With TASK on r²SCAN geometries, we obtain for the I1 stacking fault on (0001) in indium nitride (P63mc) (ε⊥ = −3% (tension positive), energies as enthalpies at the resulting constant normal stress, period 47 Å) (remark: not checked against measurements) a theoretical band gap narrowing of 0.032 eV, a valence band edge relative to the perfect crystal's of 0.008 eV and a conduction band edge relative to the perfect crystal's of -0.024 eV.
Calculations on the prismatic SF lying in the (11-20) plane of beryllium oxide (P63mc) (fault vector 1/2[1-101], fault spacing 30 Å) with TASK on r²SCAN geometries (remark: not checked against measurements) yield a theoretical band gap narrowing of 0.248 eV, a valence band edge relative to the perfect crystal's of 0.048 eV and a conduction band edge relative to the perfect crystal's of -0.200 eV.
Calculations on the I3 stacking fault, also called T2, on the (0001) plane in germanium (P63/mmc) (periodic images 53 Å apart) with r2SCAN (remark: not checked against measurements; a shift away from the gap comes only from the repetition) yield a theoretical band gap narrowing of -0.027 eV, a valence band edge relative to the perfect crystal's of -0.018 eV and a conduction band edge relative to the perfect crystal's of 0.009 eV.
Calculations on the APB on (110) in gallium arsenide (F-43m) (after in-plane rigid-body translation from the ideal structure, 3% tensile strain normal to the plane, including work against the constant stress, fault spacing 31 Å) with TASK on r²SCAN geometries (remark: not checked against measurements) yield a theoretical band gap narrowing of 0.331 eV, a valence band edge relative to the perfect crystal's of 0.234 eV and a conduction band edge relative to the perfect crystal's of -0.097 eV.
Calculations on the intrinsic SF on (111) in indium arsenide (F-43m) (ε∥ = +2% (biaxial, in-plane, tension positive), repeat distance 49 Å) with TASK on r²SCAN geometries (remark: not checked against measurements; a shift away from the gap comes only from the repetition) yield a theoretical band gap narrowing of -0.004 eV, a valence band edge relative to the perfect crystal's of 0.003 eV and a conduction band edge relative to the perfect crystal's of 0.007 eV.
With r2SCAN, we obtain for the antiphase boundary on (112) in BAs (F-43m) (mean of two inequivalent boundaries, repeated every 30 Å) (remark: not checked against measurements) a theoretical band gap narrowing of 0.580 eV, a valence band edge relative to the perfect crystal's of 0.136 eV and a conduction band edge relative to the perfect crystal's of -0.444 eV.
With r2SCAN, we obtain for the 3-layer microtwin on (111) in boron nitride (F-43m) (both interfaces combined, period 50 Å) (remark: not checked against measurements; a shift away from the gap comes only from the repetition) a theoretical band gap narrowing of -0.015 eV, a valence band edge relative to the perfect crystal's of 0.027 eV and a conduction band edge relative to the perfect crystal's of 0.042 eV.
With HSE06 on r²SCAN geometries, we obtain for the (111) CTB centred on a cation layer in scandium nitride (Fm-3m) (periodic images 28 Å apart) (remark: not checked against measurements) a theoretical band gap narrowing of 0.067 eV, a valence band edge relative to the perfect crystal's of 0.032 eV, a conduction band edge relative to the perfect crystal's of -0.035 eV and a theoretical band gap without the fault of 0.916 eV.
Calculations on the intrinsic SF on (111) in silicon (Fd-3m) (ε⊥ = −3% (tension positive), energies as enthalpies at the resulting constant normal stress, period 52 Å) with TASK on r²SCAN geometries (remark: not checked against measurements; a shift away from the gap comes only from the repetition) yield a theoretical band gap narrowing of -0.022 eV, a valence band edge relative to the perfect crystal's of -0.013 eV and a conduction band edge relative to the perfect crystal's of 0.009 eV.
Calculations on the prismatic stacking fault on (11-20) in GaN (P63mc) (with a shift of 1/2[1-101], repeated every 30 Å) with r2SCAN (remark: not checked against measurements) yield a theoretical band gap narrowing of 0.097 eV, a valence band edge relative to the perfect crystal's of 0.078 eV and a conduction band edge relative to the perfect crystal's of -0.019 eV.
With r2SCAN, we obtain for the intrinsic stacking fault on (111) in InP (F-43m) (under 3% tensile strain along the plane's normal, counting the work against that constant stress, repeated every 49 Å) (remark: not checked against measurements; a shift away from the gap comes only from the repetition) a theoretical band gap narrowing of -0.003 eV, a valence band edge relative to the perfect crystal's of 0.007 eV and a conduction band edge relative to the perfect crystal's of 0.010 eV.
Calculations on the coherent twin boundary on (111) in GaP (F-43m) (a rotation twin, under 2% tensile biaxial strain in the plane, repeated every 34 Å) with r2SCAN (remark: not checked against measurements; a shift away from the gap comes only from the repetition) yield a theoretical band gap narrowing of 0.050 eV, a valence band edge relative to the perfect crystal's of -0.006 eV and a conduction band edge relative to the perfect crystal's of -0.055 eV.